With HSE06 on r2SCAN geometries, we obtain for an O atom (bonded to 1 Ga and 2 Zn; 3.24 Å from the defect) at interstitial H (charge +1; as a hydroxyl; nearest metals Zn at 2.5 Å, Zn at 2.5 Å, Zn at 2.5 Å, In at 2.6 Å and Zn at 3.1 Å) in amorphous 1:3:6 indium-gallium-zinc oxide (remark: such values missed their lab check; a learned potential made the glass) a ¹⁷O QCC (C_Q) of 5.37 MHz.

Calculations on a Se_N center in alpha-silicon nitride (at the 6c position, 3 × Si at ⟨d⟩ = 1.73 Å, under the growth limit most favourable to the dopant (Δμ_Se = -0.77 eV, Δμ_N = -2.23 eV, zero = pure element)) with r2SCAN with HSE06 band edges (remark: not converged with the cell's size; an unsure finite-size correction; not checked against measurements) yield an E_f(q = -3, EF = E_VBM) of 19.66 eV, an E_f(q = -4, EF = E_VBM) of 25.94 eV and an E_f(q = -5, EF = E_VBM) of 32.61 eV.

With LAK on r2SCAN geometries, we obtain for an In atom (bonded to 6 O at 2.10 to 2.37 Å) in a-InGaO (In:Ga = 1:1) (defect-free, melt-quenched sample 3) (remark: such values missed their lab check, which had only other elements; a learned potential made the glass) a nuclear quadrupole interaction constant C_Q(¹¹⁵In) of 189 MHz.

Calculations on the scission by aqueous HF₂⁻ of the Ti–N bond in a Ti(OH)₃-NHTi(OH)₃ cluster modeling the oxidized surface of titanium nitride (3 additional explicit waters, etchant concentration 1 mol/L, via initial coordination of the entering group to the metal) with ωB97M-V/C-PCM//B3LYP-D4 (remark: this method missed its lab check; includes the metal's uptake of water; the metal may hold too few waters; forms with a further bridge, which can be much lower, were left out) yield a G(reactant complex) − G(separated reactants) at 25 °C of -3.4 kJ/mol, an activation free energy from the separated reactants to the first transition state (Ti–F bond formation) at 25 °C of 7.7 kJ/mol, a ΔG for forming the first intermediate, with the bond unbroken and a new non-water ligand on the metal, from the separate reactants at 25 °C of -44.8 kJ/mol, a relative free energy of TS2 at 25 °C (Ti-F bond formation, separated reactants taken as zero) of -38.0 kJ/mol, a relative Gibbs energy ΔG of INT2 (bond uncleaved, incoming non-water group bound to the metal, 25 °C, separated reactants as zero) of -90.4 kJ/mol and a G_rel of the 3rd TS (Ti-N bond-breaking step, T = 25 °C, zero at isolated reactants) of -63.2 kJ/mol.